{"compound": "interstitial H in amorphous In-Ga-Zn oxide (In:Ga:Zn = 1:4:1)", "system": "mean over 8 sites with 1 Ga + 1 Zn around the site", "method": "HSE06", "remark": "a learned potential made the glass; probably too shallow; leaves out levels buried in the valence band", "filled Kohn-Sham level of H relative to the conduction band minimum (charge -1) [eV]": -2.46}
{"compound": "Si(100)-(2×1) with one H on each dimer atom and adsorbed Mo(CO)6", "system": "molecular adsorbate, areal density 0.85 nm⁻²", "method": "r2SCAN+rVV10", "remark": "not checked against measurements", "adsorption energy (negative if bound) [eV]": -0.41}
{"compound": "LaF3(0001) surface", "system": "reaction La(CH3CN)* + 3 F* → La vacancy + LaF3(CH3CN)(g) at a top La atom (originally bonded to 9 F), surface area of 1.33 nm² per cell", "method": "RPBE//r2SCAN+rVV10", "remark": "not checked against measurements", "desorption energy of the etch product [eV]": 2.33}
{"compound": "baddeleyite (O2Zr)", "system": "lanthanum dopant on a zirconium site (La_Zr), charge +1, spin 1, about C1 symmetry, nucleus: Zr with 7 O at 2.05 to 2.21 Å, 2.05 Å from the atom with the most spin", "method": "DD-PBE0 on HSE06 geometries", "remark": "a lower, rearranged state exists; the isotropic part is numerically unsure by about 3 MHz; the isotropic part lacks core polarization", "isotropic ⁹¹Zr hyperfine coupling a [MHz]": 6.19}